First-principles data

Hf2ZrNi4Bi4 (I-42m) was studied in r2SCAN, where its mean LO phonon frequency ωLO equals 28 meV. ScGaO3 (P63cm) was studied in r2SCAN, where its root-mean-square displacement of Sc along one axis at 298 K equals 0.063 angstrom, its root-mean-square displacement of Ga along one axis at 298 K equals 0.058 angstrom and its root-mean-square displacement of O along one axis at 298 K equals 0.069 angstrom.